Computed values

Formula	Case	Theory	Remark	Transition level above valence band of 4H-SiC (+1/-1) [eV]
P-on-Si substitution near the interface of a nitrided SiO2 layer on 4H-SiC(11-20)	2.2 Å deep in the 4H-SiC, measured from interface 1	TASK	one site in one model; one charge is only metastable; the same calculation in HSE06 missed its lab check	3.10